First-principles data

a Ge dangling bond (backed by two Si and one Ge) near the interface of SiO2 on relaxed Si0.5Ge0.5(001), 0.5 Å into the Si0.5Ge0.5 from interface 2, total charge +1, reaction: Ge-H + H on an anion → bare Ge + H2 by HISS (remark: one path at one site in one model; the same calculation in HSE06 missed its lab check) => E_a,fwd 0.76 eV, energy of the transition state relative to the final state 0.41 eV, ΔE = E_final − E_initial 0.36 eV
O-vacancy defect near the interface of an amorphous La2O3 film on amorphous HfO2, 1.3 Å into the amorphous HfO2 from interface 1, total charge +1, reaction: H in the O vacancy → the vacancy + H on a nearby anion by r²SCAN (remark: one path at one site in one model; not checked against measurements) => E_a,fwd 2.50 eV
a Ga dangling bond (backed by three N) near the interface of SiO2 on the polar faces of GaN, 0.7 Å into the GaN from interface 1, the Ga face, (0001), of GaN against SiO2, total charge 0, reaction: among the atoms of Ga-F + H2O, a step that breaks Ga-O, Ga-F and O-H and forms Ga-O, Ga-O and F-H by HSE (remark: one path at one site in one model; a more direct path may be much lower; an end point may not be fully relaxed; may include a change elsewhere in the stack; not checked against measurements) => E_a,fwd 1.47 eV, energy of the transition state relative to the final state 0.08 eV
O-vacancy defect near the interface of an amorphous La2O3 film on amorphous SiO2, 2.4 Å into the amorphous La2O3 from interface 1, total charge 0, reaction: the O vacancy + H2 → 2 H on its cations by HSE (remark: one path at one site in one model; the start was held apart, and is no minimum; a doubtful saddle; no saddle lies above both ends; a lower spin state wasn't relaxed; not checked against measurements) => E_a,fwd 0.00 eV
O-vacancy defect near the interface of an amorphous ZrO2 film on amorphous Al2O3, 0.1 Å into the amorphous Al2O3 from interface 1, total charge +2, reaction: H in the O vacancy + H on a nearby anion → the vacancy + H2 by r²SCAN (remark: one path at one site in one model; may include a change elsewhere in the stack; not checked against measurements) => E_a,fwd 0.22 eV, energy of the transition state relative to the final state 1.22 eV, ΔE = E_final − E_initial -1.00 eV
SiO2/Si0.75Ge0.25(110) interface with the Si0.75Ge0.25 strained to Si, Si dangling bond (backed by three Si, a centre of the Pb family) near the interface, 0.9 Å into the Si0.75Ge0.25 from interface 1, total charge 0, reaction: Si-H + HF → Si-F + H2 by r²SCAN (remark: one path at one site in one model; not checked against measurements) => E_a,fwd 1.62 eV, energy of the transition state relative to the final state 2.16 eV, ΔE = E_final − E_initial -0.54 eV
Ge dangling bond back-bonded to three Ge atoms near the SiO2/Ge(001) interface, 1.1 Å into the Ge from interface 2, total charge +1, reaction: Ge-H → bare Ge + H in a nearby bond by HSE (remark: one path at one site in one model; a carrier stays in the bands, so the reacting atoms have another charge; not checked against measurements) => E_a,fwd 1.96 eV
dangling bond of O3≡Si• type near the Si(110)/SiO2 interface, 4.3 Å into the amorphous SiO2 from interface 2, total charge 0, reaction: Si• + H2O → Si-OH + H by LC-ωPBE (remark: one path at one site in one model; an end point may not be fully relaxed; more than one step, with one saddle converged; the path dips below its start; not checked against measurements) => E_a,fwd 0.38 eV
an As dangling bond (backed by one As, one Ga and one In) near the interface of Al2O3 on As-terminated In0.5Ga0.5As(001), 1.4 Å into the In0.5Ga0.5As from interface 2, the lower As-terminated (001) face of In0.5Ga0.5As against Al2O3, total charge 0, reaction: among the atoms of As-H + HCl, a step that breaks As-H, As-H and Ga-As and forms As-As and H-H by r2SCAN+rVV10 (remark: one path at one site in one model; a more direct path may be much lower; not checked against measurements) => E_a,fwd 1.71 eV, energy of the transition state relative to the final state 0.74 eV
Si dangling bond back-bonded to three Si atoms near the HfO2/Si(001) interface, 0.7 Å into the Si from interface 2, the lower (001) face of Si against HfO2, total charge 0, reaction: among the atoms of Si-H + HCl, a step that breaks Si-H, O-H and Hf-Cl and forms Si-Cl, Hf-Cl, Hf-H and H-H by r²SCAN (remark: one path at one site in one model; a more direct path may be much lower; not checked against measurements) => E_a,fwd 1.48 eV, energy of the transition state relative to the final state 1.64 eV
Ge dangling bond back-bonded to three Ge atoms near the Al2O3/Ge(001) interface, 0.6 Å into the Ge from interface 2, the lower (001) face of Ge against Al2O3, total charge 0, reaction: Ge-H → bare Ge + H in a nearby bond by HISS (remark: one path at one site in one model; not checked against measurements) => E_a,fwd 2.37 eV, energy of the transition state relative to the final state 0.85 eV, ΔE = E_final − E_initial 1.52 eV
a C dangling bond (backed by three Si, a C adatom over a second-layer C) near the interface of SiO2 on the polar faces of 4H-SiC (model 2), 0.5 Å into the amorphous SiO2 from interface 1, the Si face, (0001), of 4H-SiC against SiO2, total charge 0, reaction: C• + H2 → C-H + H by RPBE (remark: one path at one site in one model; the released atom ends up bonded, not free; the same calculation in HSE06 missed its lab check) => E_a,fwd 0.15 eV, energy of the transition state relative to the final state 2.56 eV, ΔE = E_final − E_initial -2.41 eV